{"compound": "monolayer SnSe2 on a polar monolayer of α-In2Se3-type In2Te3", "system": "2×2 on √3×√3 cells, rotated by 30°, the polar layer strained to fit, the polar layer's dipole towards SnSe2, which lies on its fourfold side", "method": "optB86b-vdW", "remark": "not checked against measurements; rough, as the gap is nearly or fully closed", "valence band offset (VBO) of SnSe₂ measured upward from the polar layer's valence band edge [eV]": -0.735, "top of the SnSe₂ valence band referred to the vacuum level under the polar layer [eV]": -6.467, "conduction band minimum of SnSe₂ relative to the vacuum level below the polar layer [eV]": -5.816}
{"compound": "1L-SnSe₂ on polar 1L-CuBiP₂Se₆", "system": "(√3×√3)R30° on (1×1), polar layer strained to fit, with SnSe₂ on its Cu-bearing face and its dipole pointing toward that face", "method": "HSE06 on r2SCAN+rVV10 geometries", "remark": "not checked against measurements", "valence band offset (VBO) of SnSe₂ measured upward from the polar layer's valence band edge [eV]": -0.376, "top of the SnSe₂ valence band referred to the vacuum level under the polar layer [eV]": -6.706, "conduction band minimum of SnSe₂ relative to the vacuum level below the polar layer [eV]": -5.224}
{"compound": "van der Waals bilayer of monolayer GaSe-type AlSe on polar monolayer α-In₂Se₃-type Ga₂Se₃", "system": "1×1 over 1×1 cells, lattice matched by straining the polar layer, polar layer's dipole directed away from GaSe-type AlSe at its sixfold side", "method": "HSE06 on r2SCAN+rVV10 geometries", "remark": "not checked against measurements", "valence band offset (GaSe-type AlSe's edge minus the polar layer's) [eV]": 0.257, "valence band edge of GaSe-type AlSe relative to the vacuum below the polar layer [eV]": -4.950, "conduction band offset (GaSe-type AlSe's edge minus the polar layer's) [eV]": 0.946, "conduction band edge of GaSe-type AlSe relative to the vacuum below the polar layer [eV]": -2.372}